We ran r2SCAN+rVV10 on Li$_2$InNiF$_8$ (Cmmm, no. 65) (remark: doubtful) and found that its harmonic average of the effective mass of holes over crystal directions is 4.359 mₑ.
We ran GGA-PBEsol on Zn3SSe2 (P3m1) and found that its harmonic average of the effective mass of holes over crystal directions is 0.319 mₑ.
When BeHg2Zn2Se5 (R3m) is calculated with r2SCAN+rVV10, the harmonic average of the effective mass of holes over crystal directions is 0.183 mₑ.
When BaIn2O4 (R-3m) (on the lattice of BaBi2O4) is calculated with r2SCAN+D3(BJ) (remark: doubtful), the harmonic average of the effective mass of holes over crystal directions is 2.983 mₑ.
When LaCuOS (P4/nmm) is calculated with LDA, the harmonic average of the effective mass of holes over crystal directions is 0.740 mₑ.
We ran GGA-PBEsol on Ba4Ge3O10 (I4/mmm) (remark: doubtful) and found that its harmonic average of the effective mass of holes over crystal directions is 1.331 mₑ.
We ran GGA-PBEsol on Na$_5$Co$_2$S$_4$Br (I4mm, no. 107) (remark: doubtful) and found that its harmonic average of the effective mass of holes over crystal directions is 1.175 mₑ.
When InSiO$_3$ (P$\bar{3}$1m, no. 162) (-1% uniaxial strain along [1-100]) is calculated with mBJ, the harmonic average of the effective mass of holes over crystal directions is 1.274 mₑ.
When K$_3$AsP$_2$ (C2/c, no. 15) is calculated with LMBJ (remark: doubtful), the harmonic average of the effective mass of holes over crystal directions is 3.138 mₑ.
When BaAlBO$_3$F$_2$ (P6$_3$/m, no. 176) is calculated with LMBJ (remark: doubtful), the harmonic average of the effective mass of holes over crystal directions is 6.275 mₑ.
When Cd$_2$Mg$_3$Te$_5$ (I$\bar{4}$m2, no. 119) is calculated with GGA-PBEsol, the harmonic average of the effective mass of holes over crystal directions is 0.306 mₑ.
We ran r²SCAN on SnZn$_2$SeS$_2$ (C2/m, no. 12) and found that its harmonic average of the effective mass of holes over crystal directions is 0.620 mₑ.